Calculated properties

Q: What does DFT (r2SCAN) give for Ru3Sc3GeP2 [P-62m]?
A: The shear modulus is 98.7 GPa, the Young's modulus is 250 GPa, the Poisson ratio is 0.27, the density is 6.87 g/cm³, the hydrostatic bulk modulus is 179 GPa and the universal anisotropy index is 0.03.